Computed values

CdGa2GeN4 (I-4) (-1.5% biaxial strain in the (001) plane) was studied in PBEsol, where its strain normal to the (001) plane equals 1.668 %.
Within r2SCAN+D3(BJ), GaN₅O₁₄ (I-4) (under biaxial strain of +3% in the (001) plane) is found to have a strain normal to the (001) plane of -2.376 %.
ordered Sn₀.₅Ge₁.₅Pb (I-4m2) (under biaxial strain of -0.75% in the (001) plane) was studied in PBE, where its strain normal to the (001) plane equals 0.786 %.
delta′-NTi₂ (under biaxial strain of -2% in the (001) plane) was studied in PBEsol, where its strain normal to the (001) plane equals 1.151 %.